[r2SCAN] Mg2Y3Zn in P-3m1: ρλ product along [001] = 13.74 10⁻¹⁶ Ω m²
[r2SCAN] HfVSi2O7 in C2 (remark: without LO-TO splitting): highest phonon wavenumber at q = 0 (without LO–TO splitting) = 1191 cm⁻¹